First-principles data

## ZrOsB (I41md)
DFT-r2SCAN results
volume: 14.9 Å³ per atom

## V4Ga2C (Fd-3m)
DFT-r2SCAN results
volume: 12.3 Å³ per atom

## Sr7Sn3O2 (strontium tin oxide) (Cmmm)
DFT-r2SCAN results
volume: 28.4 Å³ per atom

## Zr3Ru (P4/mmm)
DFT-r2SCAN results
volume: 20.1 Å³ per atom